Computed values

defect-free O site near the all-amorphous interface of Al2O3 on InGaZnO4, 3.8 Å into the amorphous InGaZnO4 from interface 1, total charge +1, reaction: O-H → H on another O, sought towards the channel's middle by r2SCAN (remark: one path at one site in one model; not checked against measurements) => reverse reaction barrier 1.22 eV